Simulation summary

With GGA-PBEsol, we obtain for TiTaAl₂ (Pmmm) a compression modulus of 143 GPa. Calculations on Pd₂HgSe₃ (P3̄m1) with PET-OMat-S (machine-learned potential) yield a compression modulus of 44 GPa. Calculations on TiMoN₂ (P6̄m2) with PET-OMAD-S (machine-learned potential) yield a compression modulus of 297 GPa. Calculations on CuSnTeSe (R3m) with PET-OMat-S (machine-learned potential) yield a compression modulus of 58 GPa. Calculations on PdCoSi₂ (P2₁/m) with MACE-MPA-0 (machine-learned potential) yield a compression modulus of 164 GPa. With GGA-PBEsol, we obtain for Hf₃NbN₄ (Cmmm) a compression modulus of 292 GPa. Calculations on MnCoPd₂ (Pmmm) with PET-OMat-S (machine-learned potential) yield a compression modulus of 130 GPa. Calculations on SnPtCo2O4 (C2/m) with PET-OMAD-S (machine-learned potential) yield a compression modulus of 207 GPa. Calculations on Ca₆PAs₃ (R3̄m) with PET-MAD-S 1.6 (machine-learned potential) yield a compression modulus of 40 GPa. With GGA-PBE, we obtain for In₂AlNAs₂ (Imm2) a compression modulus of 72 GPa. With GGA-PBEsol, we obtain for In2PAs (P-4m2) a compression modulus of 58 GPa. Calculations on AgAuS (Cmcm) with DFT-LDA yield a compression modulus of 50 GPa. Calculations on MgCoAu (Amm2) with EAM (force field) (remark: doubtful: it relaxed to a cell whose proportions differ from the given one's by over 8%) yield a compression modulus of 122 GPa. With PBE+U, we obtain for SrCaHf2O6 (Imm2) a compression modulus of 157 GPa. With GGA-PBE, we obtain for SnTiSi2O8 (Pmmm) a compression modulus of 218 GPa. Calculations on half-Heusler MgAuSn with GGA-PBE yield a compression modulus of 67 GPa. With SevenNet-l3i5 (machine-learned potential), we obtain for Fe₂Ni₅ (C2/m) a compression modulus of 155 GPa. With GGA-PBEsol, we obtain for TiSiO₄ (F4̄3m) (on the lattice of GeSiO4) (remark: doubtful) a compression modulus of 162 GPa. With MACE-MPA-0 (machine-learned potential), we obtain for Mn2Ni4PbGa (R-3m) a compression modulus of 127 GPa. With PET-MAD-S 1.6 (machine-learned potential), we obtain for ScGa₂AlN₄ (Pm) a compression modulus of 178 GPa. With PET-OMat-S (machine-learned potential), we obtain for CoPd2Au2Cu (Pm) a compression modulus of 146 GPa. Calculations on TiSiC₂ (R3m) with PET-OMat-S (machine-learned potential) yield a compression modulus of 172 GPa. Calculations on NbWTiVO₈ (Cm) with MACE-MPA-0 (machine-learned potential) yield a compression modulus of 138 GPa. With MEAM (force field), we obtain for MnFe₂Co₂Ni₇ (Pmmm) a compression modulus of 188 GPa. With PET-OMAD-S (machine-learned potential), we obtain for Sn7Si (P-43m) a compression modulus of 44 GPa. With MACE-MPA-0 (machine-learned potential), we obtain for ZrTaSi₂ (Pmmm) a compression modulus of 142 GPa. With MACE-MPA-0+D3(BJ) (machine-learned potential), we obtain for In4Te2SeS (Pm) a compression modulus of 23 GPa. With MACE-MPA-0 (machine-learned potential), we obtain for Bi2O5 (Cmmm) a compression modulus of 77 GPa. When CdS (P63mc) is measured, the bulk modulus is 59 GPa (hexagonal, 293 K, polycrystal average from single-crystal data). With GGA-PBEsol, we obtain for wurtzite CdS (P6₃mc) a compression modulus of 62 GPa. With PET-MAD-S 1.6 (machine-learned potential), we obtain for InGaAlP₃ (P3m1) a compression modulus of 74 GPa. Calculations on In₃GaPSb₃ (Pmm2) (on the lattice of In3GaAsSb3) with GGA-PBEsol yield a compression modulus of 43 GPa. With MACE-MPA-0+D3(BJ) (machine-learned potential), we obtain for Zn₂TiGeO₆ (R3) a compression modulus of 171 GPa.